Calculated properties

[r²SCAN+rVV10//rev-vdW-DF2] solid La(diglyme)(hfac)3, molecular crystal, space group P21/c, 4 formula units per primitive cell, hypothetical packing copied from the Pr analogue, an ordered model of a disordered crystal (remark: the same calculation in rev-vdW-DF2 missed its lab check on differences between like compounds): static sublimation energy (no vibrations) = 189.3 kJ/mol, sublimation enthalpy at 298 K (estimated as the static energy minus 2RT) = 184.3 kJ/mol